r2SCAN+rVV10 on rescaled r2SCAN geometries predicts that H_{i} migration in Ta in No. 229 (remark: the same calculation in r2SCAN missed its lab check on activation energies) has an activation barrier for 3D migration neglecting zero-point vibrational energy of 0.19 eV and an activation energy for three-dimensional migration including r2SCAN zero-point energy of 0.15 eV.
B2GP-PLYP-D3(BJ)//ωB97X-D3(BJ) predicts that the gas-phase ion-pair formation e⁻ + SnMe(NMe2)3 → SnMe(NMe2)2⁺ + NMe2⁻ + e⁻ (remark: not checked against measurements) has a 0 K thermochemical limit for the reaction of 8.07 eV.